Calculated properties

At the r2SCAN+rVV10 level, a full inhibitor layer of 1-octanethiol (bound by OctSH + OH* → C8H17S* + H2O) on amorphous Al2O3 with 7.2 OH/nm² (1.11 nm² cell, 4.5 molecules per nm²) (remark: one patch of a glass that a learned potential made; the full layer is unfavourable at 200 °C and 100 Pa; the slab has a lower form) shows a mean length of the S-Al bonds to the surface of 2.36 Å, a mean Bader charge of a molecule's largest adsorbed fragment of -0.78 e and a change in the cell's dipole moment from the uninhibited surface (positive if its positive end points outward) of 0.12 e Å.